First-principles data

Crystal & Symmetry & Theory & Result & lab value \\
\hline
Fe2Ge & I4/mmm & r2SCAN meta-GGA & total magnetic moment per atom 1.75 μB/atom & - \\
monoclinic RaHfSe₃ & C2/m & r²SCAN+rVV10 & formation enthalpy -1.89 eV atom⁻¹ & - \\
rhombohedral EuTi(BO₃)₂ & R3̄ & r2SCAN meta-GGA & Eu 5d PDOS per atom integrated over occupied states 0.8; centre of gravity of the occupied Eu 5d states with respect to the top of the valence band -6.26 eV; Eu 4f PDOS per atom integrated over occupied states 6.8; centre of gravity of the occupied Eu 4f states with respect to the top of the valence band -0.22 eV; Ti 3d PDOS per atom integrated over occupied states 1.9; centre of gravity of the occupied Ti 3d states with respect to the top of the valence band -6.34 eV & - \\
orthorhombic RaNiF₄ & Cmc2₁ & r²SCAN+U & total magnetic moment per atom 0.00 μB/atom & - \\
rhombohedral Y₈RhGe₃Te₄ & R3̄m & r²SCAN+rVV10 & avg. Bader vol. (Y) 16.5 Å3; avg. Bader vol. (Rh) 33.9 Å3; avg. Bader vol. (Ge) 35.2 Å3; avg. Bader vol. (Te) 40.4 Å3 & - \\
monoclinic NiHfON & P2₁/m & r2SCAN meta-GGA & plasma frequency ωp 1.89 eV; √⟨v_F²⟩ 2.35 ×10⁵ m/s; ρλ 35.6 ×10⁻¹⁶ Ω m²; lowest Drude plasma frequency 0.62 eV; largest intraband plasma frequency 2.36 eV; figure of merit ρλ along the optimal transport axis 22.0 ×10⁻¹⁶ Ω m² & - \\
BaPd2SnSb & P4/nmm & r2SCAN meta-GGA & Fermi-level DOS including spin-orbit effects 0.50 per eV per atom & - \\
orthorhombic Cu₃As & Pmmn & r2SCAN meta-GGA & formation enthalpy 0.06 eV atom⁻¹ & Cu3As (phase not stated): formation enthalpy = -11.7 kJ/mol (298 K) \\
orthorhombic SrPtSb₂ & Cmcm & r²SCAN+rVV10 & density of states at the Fermi energy 0.30 per eV per atom & - \\
Y2IrPtIn4 & Amm2 & r2SCAN meta-GGA & formation enthalpy -0.78 eV atom⁻¹ & - \\
trigonal Pb₂SnAs₂S₆ & P3̄ & r²SCAN+SOC & spin splitting of the valence band 0.00 meV; valence-band spin-splitting strength αv 0.00 eV Å; spin splitting ΔCB 0.00 meV; SOC-induced spin-splitting parameter α (conduction band) 0.00 eV Å & - \\
monoclinic Ag₂AuZn₈ & C2/m & r2SCAN meta-GGA & theoretical SOC-corrected band gap 0.00 eV & - \\
orthorhombic HfVMo & Imma & r2SCAN meta-GGA & optical absorption per unit volume of a small spherical particle in water between 400 and 700 nm 9.5 μm²/μm³; optical absorption per unit volume of a small spherical particle in water between 700 and 1350 nm 3.4 μm²/μm³ & - \\
orthorhombic K₂Te₃ & Pnma & r²SCAN+rVV10 & band gap pressure coefficient 35.7 meV/GPa; theoretical derivative of the band gap with respect to ln V -0.63 eV; theoretical direct-gap volume deformation potential aV -1.56 eV; bulk modulus (K) 17.5 GPa & - \\
orthorhombic Sc₁₁Co₄Ga₉ & Cmmm & r2SCAN meta-GGA & cell volume per atom 17.3 Å³ per atom & - \\
orthorhombic Ca₃CoN₃ & Cmcm & r2SCAN meta-GGA & electric field gradient Vzz at Co -5.67 ×10²¹ V/m²; EFG asymmetry parameter η at the Co site 0.14; absolute value of eQV_zz/h at the cobalt nucleus 57.6 MHz; highest pure quadrupole resonance frequency of cobalt 12.3 MHz & - \\